DFT results

1. tetragonal HgCd2 intermetallic [I4/mmm, tetragonal]: DFT (r2SCAN) formation energy 0.00 eV/atom
2. tetragonal Ru2TeO6 [P4_2/mnm, tetragonal]: hybrid DFT (HSE06) formation energy -1.00 eV/atom
3. monoclinic lanthanum scandium germanide (LaSc2Ge3) [Cm, monoclinic]: DFT (r2SCAN) formation energy -0.83 eV/atom
4. trigonal GaMgAt5 [P-3m1, trigonal]: r²SCAN+rVV10 formation energy -0.41 eV/atom